Computed values

According to HSE06, tetragonal TaPt (space group No. 129) (+3% isotropic strain within the (100) plane) has a calculated energy gap of 0.00 eV. Experimentally, unstrained TaPt (phase not stated) has a band gap of 0 eV (a metal, no gap).
According to r²SCAN+D3(BJ), Bi3SbS3Te3 (space group Pm) (-0.8% uniaxial strain along [010]) has a strain energy per atom of 0.424 meV atom⁻¹ and a uniaxial stress σ (positive in tension) of -0.563 GPa.
According to rev-vdW-DF2, trigonal Hf$_{2}$ZrCN$_{2}$ (space group No. 156) has a formation enthalpy of -1.80 eV/atom.
According to PBEsol, monoclinic ordered Hf$_{0.5}$Ti$_{0.5}$Si$_{2}$ (space group No. 12) has a V/N of 14.8 Å³ per atom.
According to r2SCAN, L12 TiIr$_{3}$ (space group No. 221) (-1% isotropic strain within the (001) plane) (remark: without LO-TO splitting) has an ω$_{max}$(Γ) of 218 cm-1.
According to HSE06+D3(BJ), AlSeCl7 (space group P1) (at 4 GPa) has a calculated energy gap of 4.07 eV.
According to MACE-MPA-0 (machine-learned potential), orthorhombic Sc$_{2}$HfO$_{2}$ (space group No. 71) has a bulk modulus of 158 GPa.
At the PBEsol level, orthorhombic CdZnHg$_{2}$STe$_{3}$ (space group No. 38) shows a lowest ω$_{opt}$(Γ) (< 0 if imaginary) of 21.62 cm-1.
According to HSE06, tetragonal ZrAgSn (space group No. 107) has an electronic DOS in a window of about ±0.2 eV centered on the Fermi energy of 0.502 states/eV per atom and an average Fermi velocity of 5.618 10⁵ m/s.
According to PET-OMAD-S (machine-learned potential), tetragonal ZrTaAg (space group No. 129) has a G$_{Hill}$ of 45.85 GPa, a Hill Young's modulus E$_{H}$ of 122.9 GPa, an elastic stiffness constant C$_{11}$ of 163.5 GPa, an elastic stiffness constant C$_{12}$ of 115.0 GPa, an elastic stiffness constant C$_{13}$ of 105.0 GPa and an elastic stiffness constant C$_{33}$ of 175.6 GPa.
At the PBEsol level, triclinic As$_{4}$O$_{7}$ (space group No. 2) shows a static ε$_{r}$ of 23.8.
According to WC, MgCdSeTe (space group R3m) (at 3 GPa) has a calculated minimum vertical band gap of 1.075 eV.
According to MS1, tetragonal YRhInGa$_{4}$ (space group No. 123) (remark: doubtful: it includes the strain energy of another functional's geometry) has a formation enthalpy of -0.63 eV/atom.
At the PBEsol level, cubic IrPdHf$_{2}$ (space group No. 225) shows a V/N of 17.4 Å³ per atom.
At the Stillinger-Weber (force field) level, trigonal Hg$_{2}$ZnSSe$_{2}$ (space group No. 156) shows a lowest ω$_{opt}$(Γ) (< 0 if imaginary) of 26.62 cm-1.
At the HSE06 level, hexagonal LiMg (space group No. 187) (remark: doubtful) shows an average Fermi velocity of 9.511 10⁵ m/s.